Simulation summary

[HSE] diamond cubic silicon [Fd-3m], complex formed by interstitial Ni and substitutional B, charge 0, spin 1/2, about Cs symmetry, nucleus: Ni with 1 B at 2.10 Å and 7 Si at 2.44 to 2.77 Å, part of the defect and with the most spin (remark: transition-metal guests' couplings missed their lab check; the orbital term is left out, and may be large): ⁶¹Ni anisotropic hyperfine interaction constant b (A∥ = a + 2b) = -74.9 MHz